Computed values

the aqueous cleavage of the Si-N bond of Si(OH)3-NH2 (a cluster model of silicon nitride) by H2SO4, 3 further explicit waters, etchant at 1 mol/L, its parts already together, associative path by ωB97M-V/C-PCM//B3LYP-D4 (remark: this method missed its lab check; the change with temperature is unreliable; ωB97M-V's Si-N barriers are far below those from measured etch rates) → lg(k/s⁻¹) per bond from Eyring theory at 80 °C and c(preassociated etchant) = 1 mol/L 10.8, lg(k/s⁻¹) per bond from Eyring theory at 160 °C and c(preassociated etchant) = 1 mol/L 11.6
the aqueous cleavage of the Sn-O bond of Sn(OH)3-OZn(OH)(H2O)2 (a cluster model of an oxide of In, Ga, Zn or Sn, such as IGZO or ITO) by acid hydrolysis with H3O⁺, 3 further explicit waters, etchant at 1 mol/L, hydrolysis by LC-ωPBE-D3(BJ)/SMD//B3LYP-D4 (remark: this method missed its lab check; the change with temperature is unreliable; the metal has fewer neighbors than in many solids, so may react far more easily than its film; the metal may hold too few waters; ωB97M-V's barriers on metals are below measured ones; forms with a further bridge, which can be much lower, were left out) → log10 k (Eyring, per bond, k in s⁻¹, 80 °C, 1 M etchant) 1.9, log10 k (Eyring, per bond, k in s⁻¹, 160 °C, 1 M etchant) 3.9